Simulation summary

* Cu10AlSn in P-62m: DFT (PBEsol) optical reflectivity at a wavelength of 589 nm 72.42 %, extinction coefficient κ (λ = 589 nm) 3.589, index of refraction at 193 nm 1.203, extinction coefficient κ (λ = 193 nm) 1.875
* tetragonal LaRhGa₄Si₂ in P4/mmm, at the lattice parameters of LaRhAl₄Si₂: DFT (PBEsol) calculated energy gap 0.00 eV
* Ti4FeNi3 in P4/mmm: SevenNet-0 (machine-learned potential) (remark: without LO-TO splitting) ω_max(Γ) 242 1/cm
* Cs2Sn2O5 in C2/m: mBJ conduction-band effective mass 0.47 m_0
* rhombohedral La₂SnBr₂ in R-3m: TPSS (remark: doubtful: the gap is so narrow that the bands may be inverted) directionally averaged hole effective mass (harmonic mean) 0.654 m_0
* trigonal TiZr₃SSe₇ in P3m1, +3.6% biaxial (0001) strain at constant perpendicular cell length: HSEsol calculated lowest direct band-gap energy E_dir 0.918 eV
* orthorhombic TiNb₂Ga₃ in Cmmm: DFT (r2SCAN) calculated energy gap 0.00 eV
* orthorhombic Pb₃SnSeTe₂S in Pmm2, +1.6% biaxial (001) strain at constant perpendicular cell length: PET-OMAD-S (machine-learned potential) strain energy Es 4.860 meV per atom, average in-plane stress (tensile positive) 1.554 GPa